S1 Se2 Y2 (space group P-6m2, no. 187); GW (G0W0@PBE); theoretical energy gap: 2.10 eV
K5CuSe3 (space group P-62m); PET-OMat-S (machine-learned potential); min. optical phonon freq. at Γ (imag. as negative): 41.24 1/cm
Cd1 Hg2 Se8 Zn5 (space group Pm, no. 6); PET-OMat-S (machine-learned potential); min. optical phonon freq. at Γ (imag. as negative): 18.17 1/cm
TiWTe4 (space group P-6m2); rev-vdW-DF2; atomic volume: 26.4 Å³ per atom
hexagonal Mg<sub>2</sub>Ni, under 5 GPa pressure; r2SCAN meta-GGA; theoretical energy gap: 0.00 eV
Br3 Ga1 La3 (space group Pm-3m, no. 221); GGA-PBEsol; density of states N(E) averaged over approximately E<sub>F</sub> ± 0.2 eV: 0.237 states/eV per atom
C4 Fe3 Ru1 (space group R3, no. 146); GGA-PBEsol; atomic volume: 8.8 Å³ per atom
Sr2CuO2I2, sheet; PW91 (remark: doubtful); density of states N(E) averaged over approximately E<sub>F</sub> ± 0.2 eV: 0.144 states/eV per atom